First-principles data

Formula; Symmetry; System; Method; Result
Hf2ZrTiO8; Cmm2; biaxially strained by +1.2% in the (001) plane; HSE06; "theoretical minimum direct band gap 4.307 eV; energy difference ΔE with respect to the unstrained lattice 4.004 meV per atom; average of the two in-plane principal stresses (tension taken as positive) 4.364 GPa"
LiCd2AlSe4; I-42m; -; HSE06; theoretical minimum direct band gap 2.632 eV
Ca2SrBr6; P-62m; -; PBE0; theoretical minimum direct band gap 5.739 eV
AgCuAl2O4; P-6m2; biaxially strained by -0.5% in the (0001) plane; r²SCAN0; theoretical minimum direct band gap 4.365 eV